{"compound": "isolated neutral S–Zn atom pair", "system": "lowest-energy state found, ratio of the interatomic potential to the unscreened nuclear repulsion", "method": "scalar-relativistic r2SCAN", "remark": "not checked against measurements", "screening function (0.5 Å apart)": 0.0674, "screening function (0.6 Å apart)": 0.0452, "screening function (0.7 Å apart)": 0.0291, "screening function (0.8 Å apart)": 0.0192, "screening function (0.9 Å apart)": 0.0131, "screening function (1 Å apart)": 0.00914}
{"compound": "glassy As2Se3", "system": "reaction As-Se + H2O → As-OH + H-Se of one molecule with one As-Se bond, minimum from a search over such bonds", "method": "r2SCAN on r2SCAN+rVV10 geometries", "remark": "the same calculation in r2SCAN+rVV10 missed its lab check on reaction energies; a learned potential made the glass; includes a lasting rearrangement of the glass", "reaction energy (from the free gas and the empty glass, negative if favourable) [eV]": 0.41}